DFT results

Q: What does CCSD(T)//ωB97X-D3(BJ) give for the SiCl₂Br⁻ + F dissociation channel of electron attachment to an isolated SiFCl₂Br molecule (remark: not checked against measurements)?
A: The 0 K thermochemical limit for the reaction is 3.60 eV.

Task: estimate the GGA-PBEsol result for Pca2₁ HfO₂ with 6.25% Ce on the cation sites (ε_biax = -3%, (111) film, one Hf₃₀Ce₂O₆₄ SQS, monodomain, axes: 1 long, 3 along P (P = 0 in fluorite)) (remark: not checked against measurements).
Answer: piezoelectric coefficient e33 -2.04 C/m2, piezoelectric coefficient e31 -1.10 C/m2, piezoelectric coefficient e32 -1.60 C/m2, piezoelectric coefficient e15 -0.06 C/m2 and piezoelectric coefficient e24 0.82 C/m2

Task: estimate the r²SCAN on r²SCAN+rVV10 geometries result for a freestanding (100)-oriented tetragonal Hf₀.₅Zr₀.₅O₂ (P42/nmc) thin film with a thickness of 8 cation layers (indexed with a = 3.6 Å, b = 3.6 Å, c = 5.2 Å, alternating Hf/Zr planes, +1.5% in-plane biaxial strain, unpassivated) (remark: not checked against measurements).
Answer: total energy of the uncleaved crystal at matching strain relative to that of undeformed monoclinic bulk (space group P21/c) 120.3 meV per cation

Task: estimate the RPBE//rev-vdW-DF2 result for CH₃CNCH₃* → CH₃CNCH₂* + H* on Ni/Si-terminated NiSi(111) (remark: the surface itself rearranges).
Answer: energy barrier for the surface reaction from the adsorbed initial state 1.50 eV

Task: estimate the r²SCAN result for a beryllium–carbon defect pair (Be_Ga–C_O) in beta-gallium oxide in C2/m, monoclinic (charge +3, at a 6-fold site of Ga and a 4-fold site of O, C1 but nearly Cs symmetry, atom: the defect's Be, with 4 O and 2 Ga as neighbours).
Answer: maximum eigenvalue of the atom's 3×3 on-site Hessian block (all other atoms frozen) 20.5 eV/Å², second-largest eigenvalue of the single-atom Hessian (all other atoms frozen) 12.9 eV/Å² and lowest eigenvalue of the single-atom Hessian (all other atoms frozen) 7.89 eV/Å²

Q: What does ωB97X-D3(BJ) give for gaseous Hmmp (name: 1-methoxy-2-methyl-2-propanol)?
A: The bond length r(O-H) is 0.967 Å.

Q: What does B2GP-PLYP-D3(BJ)//ωB97X-D3(BJ) give for the gas-phase dissociative ionization e⁻ + ZrCp(OH) → Zr(OH) + Cp⁺ + 2 e⁻ (remark: not checked against measurements; spin-contaminated)?
A: The 0 K thermochemical limit for the reaction is 12.93 eV.

Q: What does ωB97M-V/SMD//B3LYP-D4 give for the aqueous cleavage of the Si-H bond of Si(SiH3)(PH2)(OH)-H (a cluster model of silicon with phosphorus) by OH⁻ (3 further explicit waters, etchant at 1 mol/L, associative path) (remark: this method missed its lab check)?
A: The Gibbs free energy barrier at 25 °C (largest rise from the reactants or any preceding minimum) is 53.5 kJ mol⁻¹, the log₁₀(k_TST/s⁻¹) per bond (25 °C, [etchant] = 1 M) is 3.4 and the log_10 of the per-bond second-order Eyring rate constant (M⁻¹ s⁻¹) at 25 °C in the dilute limit is 6.3.

Q: What does transition-state theory on r²SCAN+rVV10 give for the reaction O-H* + Ru(chd)(CO)3 → O-Ru(CO)3(chd·H)* (Ru(chd)(CO)3 = tricarbonyl(1,3-cyclohexadiene)ruthenium) on (0001) surface of β-Si₃N₄ with 6.0 OH and 6.0 NH groups per square nanometre (1.50 nm² periodic slab, gas held at 10 Pa) (remark: this method missed its lab check on sticking probabilities; a lower path may exist; the slab has a lower form; with estimated vibrations)?
A: The log₁₀ of the Arrhenius prefactor for the surface reaction starting from the adsorbed state, in s⁻¹, at 250 °C is 13.2 and the lg(k/s⁻¹) for the reaction starting from the adsorbed state, 250 °C is 1.5.

Task: estimate the rev-vdW-DF2 result for OH adsorbed on Si-terminated NbSi2(10-12).
Answer: Bader net charge Q_ads -0.79 e, work function change upon adsorption at one adsorbate per 1.53 nm² -0.22 eV and maximum harmonic vibrational wavenumber of the adsorbate 3602 cm^-1

Task: estimate the ωB97X-D3(BJ) result for gaseous AlEt3⁺ (doublet, cation of: triethylaluminium).
Answer: zero-point vibrational energy (ZPVE) 5.258 eV

Task: estimate the RPBE//rev-vdW-DF2 result for the TaCl₅ + AlH₂ → TaCl₄ + AlH₂Cl reaction with all species adsorbed on Al-terminated Al₃Ta(110).
Answer: activation barrier with respect to the separately adsorbed reactants 0.13 eV

Q: What does LAK on r²SCAN geometries give for an O atom (neighbours Ga at 1.86 Å (which has 3 O), Zn at 1.93 Å (4 O), In at 2.06 Å (5 O); 3.09 Å from the defect) at an O vacancy (charge +1; the missing O was bonded to 2 Ga and 1 Zn; nearest metals Zn at 1.8 Å, Ga at 1.9 Å, Ga at 2.3 Å, Ga at 2.9 Å and Ga at 3.6 Å) in a-In–Ga–Zn–O with cation ratio In:Ga:Zn = 1:2:1 (remark: not checked against measurements; a learned potential made the glass; this form is never the stable one in HSE06)?
A: The one-third of the trace of the ¹⁷O hyperfine tensor is -54.9 MHz, the ¹⁷O hyperfine coupling Axx (smallest-magnitude principal value) is -44.8 MHz, the ¹⁷O hyperfine principal value (intermediate in magnitude) is -45.2 MHz and the largest-magnitude principal value of the ¹⁷O hyperfine tensor is -74.7 MHz.

Task: estimate the r²SCAN+rVV10 result for the reaction HfCp(NMe2)3 → C11H22HfN3* + H* (by C-H scission; HfCp(NMe2)3 = (cyclopentadienyl)tris(dimethylamido)hafnium) at a full inhibitor layer of pyrrole (bound by pyrrole → C4H4N* + ½ H2; 4.0 per nm²), less one molecule per cell, on bare Cu(111) (1.48 nm² cell) (remark: not checked against measurements).
Answer: ETS relative to the separated reactants -0.43 eV, Ea from the adsorbed state 0.74 eV and shift of the transition-state energy by the inhibitor, inhibited less uninhibited surface, each at its best site 0.21 eV

Q: What does LAK on r²SCAN geometries give for a Zn atom (neighbours O at 1.94, 1.97, 2.00 and 2.45 Å; H at 1.66 Å; nearest metal Zn at 2.68 Å; 1.66 Å from the defect) at interstitial H (charge 0; as H on metal; nearest metals Zn at 1.7 Å, In at 2.2 Å, Zn at 2.3 Å, In at 2.6 Å and Zn at 2.9 Å) in non-crystalline In-Zn oxide of metal composition In:Zn = 1:1 (remark: a learned potential made the glass; the structure isn't a minimum in HSE06; this form is never the stable one in HSE06)?
A: The atomic s spin population ρs in the PAW sphere is -0.007 electrons, the np↑ − np↓ within the atomic PAW sphere is 0.005 electrons and the d-orbital spin population in the atom's PAW sphere is 0.089 electrons.

Task: estimate the r²SCAN+rVV10 result for the reaction O(surface) + 2 HF(g) → 2 F(surface) + H2O(g) on rearranged fluorinated wurtzite-type ZnO(101̄0) with surface F, after 2-for-1 replacement of oxygen by fluorine (1.5 O replaced per nm²) (cell area 1.34 nm²) (remark: not checked against measurements; a rebuilt layer, which a real surface needn't reach).
Answer: mean energy of reaction for building up this coverage from zero -1.66 eV and ΔEr averaged over the coverage interval starting at 0.7 nm⁻² and ending at this coverage -1.60 eV